bixbyite In2O3, defect pair of substitutional gallium on the indium site and substitutional gallium on the indium site, charge +1, spin 1/2, on the In site with 6 O at a mean 2.18 Å and the In site with 6 O at a mean 2.19 Å, about C1 symmetry, nucleus: In with 6 O at 2.13 to 2.27 Å, 4.78 Å from the atom with the most spin
functional: r²SCAN on HSE06 geometries
remark: the sign means little, as η is near 1
indium-115 quadrupole coupling constant eQV_zz/h: 95.5 MHz

monoclinic ZnGaInO4 in P2/m, defect pair of substitutional tungsten on the indium site and a zinc vacancy, Ga and Zn ordered in rows, charge 0, spin 1/2, on the In site with 6 O at a mean 2.19 Å, about C1 symmetry, nucleus: In with 6 O at 2.14 to 2.24 Å, 3.34 Å from the atom with the most spin
functional: r²SCAN on HSE06 geometries
remark: sensitive to the k-mesh
indium-115 quadrupole coupling constant eQV_zz/h: 187 MHz
net spin within the atom's Voronoi cell: 0.012 electrons